First-principles data

CdPbAsSb [Cc] by rVV10 => volume per atom 35.1 Å³/atom